Calculated properties

Formula; Case; Functional; Remark; Result
SiO2 on the polar faces of Al0.25Ga0.75N; "Ga atom (bonded to 1 H at 1.88 Å and 4 N at 1.97 to 2.02 Å; bonded to the added H; 3.9 Å into the Al0.25Ga0.75N from the interface at the N face (000-1) of Al0.25Ga0.75N) at interstitial H (charge -1; 4.5 Å into the Al0.25Ga0.75N from the interface at the N face (000-1) of Al0.25Ga0.75N) in a stack"; r2SCAN ΔSCF on HSE06 geometries; "atoms' shifts narrowly missed their lab check; one small model of the interface"; core-level Ga 2p binding-energy shift (relative to the mean line inside the Al0.25Ga0.75N without the defect) -0.60 eV
substitutional K on the Ta site in amorphous TaB₂; averaged over the different sites; r2SCAN meta-GGA; "not checked against measurements; a learned potential made the glass"; substitution energy (against bulk K and bulk Ta) 5.42 eV
thermal ALD of Pt on Pt(111) from Pt(CH₃)₂(cod), then NH₃, then H₂; doses: 10 Pa for 2 s then 100 Pa for 10 s then 100 Pa for 10 s, with 5 s purges, cod: 1,5-cyclooctadiene; a mean-field microkinetic model on optB88-vdW//rev-vdW-DF2 (worse than guessing on published processes); "this model missed its lab check; the precursor already loosens a ligand as it lands; the model has no sink for the precursor's carbon, so any that stays limits growth; no growth of Pt; that may be false, as this functional puts deposition too far uphill"; net Pt growth per cycle (100 °C) 0.00 atoms/nm²
dissociation SiH₂Cl₂* → SiHCl₂* + H* on the mixed Ru/Si-terminated RuSi(110) surface (CsCl structure) precovered with 6.2 CO per nm²; lateral cell area: 0.97 nm²; optB88-vdW//rev-vdW-DF2; the same calculation in rev-vdW-DF2 missed its lab check on clean surfaces' barriers; "activation barrier from the adsorbed reactant 0.64 eV; reverse activation barrier from the separately adsorbed products 0.95 eV; energy of the transition state relative to the gas-phase reactant -0.35 eV; energy of the transition state less that on the clean surface, both relative to the gas 0.88 eV"
a-In-Ga-O (cation ratio In:Ga = 1:5); In atom (bonded to 6 O at 2.08 to 2.57 Å), pristine, quenched model 3; HSE06 on r2SCAN geometries; "such values missed their lab check, which had only other elements; a learned potential made the glass"; quadrupole coupling C_Q of ¹¹⁵In -195 MHz
As-site-doped GaAs (F-43m) with 6.9×10²⁰ Cl atoms per cm³ (3.12% of that sublattice); periodically arranged neutral dopants, cell fixed to the undoped r2SCAN one, site point group mm2, spin-orbit interaction omitted; LAK on r2SCAN geometries; not checked against measurements; "shift of the valence band edge on doping (aligned at the host's cores) -0.050 eV; spectral weight kept by the valence band edge 87 %; share of the valence band edge on Cl 1.0 %; shift of the conduction band edge on doping (aligned at the host's cores) 0.025 eV; spectral weight kept by the conduction band edge 75 %; share of the conduction band edge on Cl 0.1 %"
B1 MgO; N incorporated on the O sublattice complexed with N incorporated on the O sublattice (NO–NO), ground-state configuration in each charge state; DD-r2SCAN; not checked against measurements; "relaxation volume (charge +3, Fermi level at the valence band top) 21.4 Å³; relaxation volume (charge +3, Fermi level at the conduction band bottom) 52.5 Å³"
reaction Mo(C6H6)2* + O* → Mo(C6H6)* + cyclo[CH(O)CHCHCHCHCH]* on Mo(111); -; optB88-vdW//rev-vdW-DF2; "the same calculation in rev-vdW-DF2 missed its lab check; the path may rise further; only an estimate, as no saddle converged"; activation barrier from the separately adsorbed reactants 0.78 eV
Fe_2 supported on non-terminated Ge(100) with a p(2×2) buckled-dimer structure; most stable isomer identified, with any surface reaction; r2SCAN+rVV10; "this method missed its lab check; may include a change of the surface itself; an atom lies within the surface; includes the cost of raising sunken adatoms to the surface; it reacts with the surface, and a lower structure may well be missing"; binding energy per atom against isolated adatoms (positive if bound) -0.34 eV
Ir(111) + 1/4 ML O (fcc hollows, 2×2); "band of the bend of CH bonded to two C, Ir and Pt (mixed with the C-C stretch of CH bonded to two C and Pt; C-C stretch of CH2 bonded to C and Ir; the highest in wavenumber of 4 such; one mode per cell) at the reacting site after the step Pt(MeCp)Me3 → C9H15Pt* + H* (Pt(MeCp)Me3 dissociates at a C-H bond of the ring's methyl), A_cell = 1.0 nm²"; rev-vdW-DF2; "not checked against measurements; the product may have lower forms"; infrared intensity (per cell, field normal to the surface) 1.6 km/mol
amorphous In-Ga-Zn oxide (In:Ga:Zn = 1:3:6); "O atom (bonded to 1 Ga and 3 Zn; 3.06 Å from the defect) at interstitial H (charge -1; as a hydroxyl; nearest metals Zn at 2.3 Å, Zn at 2.3 Å, Zn at 2.6 Å, Zn at 2.7 Å and In at 2.8 Å)"; r2SCAN meta-GGA; "such values missed their lab check; a learned potential made the glass; metals trap two of the electrons, and in HSE06 such forms are almost never as stable as charge +1; the sign means little, as η is near 1"; "quadrupole coupling C_Q of ¹⁷O 3.01 MHz; field-gradient asymmetry η 0.96"
a-In-Zn-O (cation ratio In:Zn = 1:2); "O atom (bonded to 1 In and 3 Zn; 3.22 Å from the defect) at interstitial H (charge -1; as H on metal; nearest metals Zn at 1.6 Å, Zn at 1.7 Å, In at 2.8 Å, Zn at 2.8 Å and Zn at 3.3 Å)"; r2SCAN meta-GGA; "not checked against measurements; a learned potential made the glass; usually not the lowest form at this charge; without the cell's charged background, about 0.2 eV higher per unit of positive charge; with the core hole its sign may differ"; "initial-state O 1s binding-energy shift (relative to its element's mean in the defect-free film) 0.34 eV; initial-state O 1s binding-energy shift (relative to the same atom without the defect) 0.00 eV"